Simulation summary

* a-InGaZnO4 (6.9 OH/nm²), band of the antisymmetric C-H stretch of CH3 bonded to N (the lower in wavenumber of 2 such; 2 modes per cell) at the reacting site before the step O-H* + O-SiMe2(NMe2)* → (O)2SiMe2* + HNMe2 (earlier: SiMe2(NMe2)2 binds at O-H and loses NMe2 as HNMe2), simulation cell of 1.2 nm²: r2SCAN+rVV10 (remark: not checked against measurements; one small patch, and a learned potential made the glass) infrared intensity (per cell, field normal to the surface) 17 km/mol
* clean Si(111)(2×2) with adatoms, band of the antisymmetric C-H stretch of CH3 bonded to Si (2 modes per cell) at the reacting site after the step SiH3CH3(g) → SiH2CH3* + H* (at an adatom and the nearest rest atom (bare Si and bare Si)), simulation cell of 1.5 nm²: r2SCAN+rVV10 (remark: not checked against measurements; the product may have lower forms) infrared intensity (per cell, field normal to the surface) 1.4 km/mol
* hydroxylated α-Al2O3(0001), with 15.3 bridging OH per nm², band of the bend of OH bonded to two Al (the 3rd highest in wavenumber of 3 such; 2 modes per cell) at the reacting site before the step Ru(dmbd)(CO)3 → Ru(dmbd)(CO)2* + CO (dmbd = 2,3-dimethylbutadiene), 1.4 nm² cell: r2SCAN+rVV10 (remark: not checked against measurements; less sure, as it couples to atoms that were held) infrared intensity (per cell, field normal to the surface) 4.6 km/mol
* hydroxylated α-cristobalite SiO2(101) (single silanols, 4.9 OH/nm²), band of the N-C stretch of CH3 bonded to N (mixed with the C-C stretch of CH3 bonded to C; one mode per cell) at the reacting site before the step O-Hf(NEtMe)(OH)2* + H2O → O-Hf(OH)3* + HNEtMe (earlier: Hf(NEtMe)4 binds at O-H and loses NEtMe as HNEtMe, then H2O replaces the grafted group's NEtMe with OH, releasing HNEtMe (twice)), simulation cell of 1.6 nm²: rev-vdW-DF2 (remark: not checked against measurements) infrared intensity (per cell, field normal to the surface) 86 km/mol
* β-Si3N4(0001) with 6.0 NH2 and 6.0 NH per nm², band of the antisymmetric deformation of CH3 bonded to N (mixed with the antisymmetric deformation of CH3 bonded to C; scissor of CH2 bonded to C and N; 5 modes per cell) at the reacting site before the step N-Hf(NH2)(NEtMe)2* + NH3 → N-Hf(NH2)2(NEtMe)* + HNEtMe (earlier: Hf(NEtMe)4 binds at N-H and loses NEtMe as HNEtMe, then NH3 replaces the grafted group's NEtMe with NH2, releasing HNEtMe), 1.5 nm² cell: rev-vdW-DF2 (remark: not checked against measurements) infrared intensity (per cell, field normal to the surface) 3.2 km/mol
* a-HfO2 (6.7 OH/nm²), band of the O-H stretch of OH bonded to two Hf (the higher in wavenumber of 2 such; one mode per cell) at the reacting site after the step O-HfCl3* + H2O → O-HfCl2(OH)* + HCl (earlier: HfCl4 binds at O-H and loses Cl as HCl), simulation cell of 1.2 nm²: r2SCAN+rVV10 (remark: not checked against measurements; one small patch, and a learned potential made the glass; the product may have lower forms) infrared intensity (per cell, field normal to the surface) 3.0 km/mol
* bare Mo(110), band of the Ga-C stretch of CH3 bonded to Ga and Mo (one mode per cell) at the reacting site after the step GaMe3 → GaMe2* + Me*, 1.1 nm² cell: r2SCAN+rVV10 (remark: not checked against measurements; the product may have lower forms) infrared intensity (per cell, field normal to the surface) 0.7 km/mol
* bare Al(111), band of the Ru-C stretch of CH2 bonded to C and Ru (mixed with the skeletal bend at C bonded to O and Ru; skeletal bend at Ru bonded to three Al and six C; the higher in wavenumber of 2 such; one mode per cell) at the reacting site after the step Ru(dmbd)(CO)3 → Ru(dmbd)(CO)2* + CO* (dmbd = 2,3-dimethylbutadiene), 1.1 nm² cell: rev-vdW-DF2 (remark: not checked against measurements; the product may have lower forms) infrared intensity (per cell, field normal to the surface) 1.0 km/mol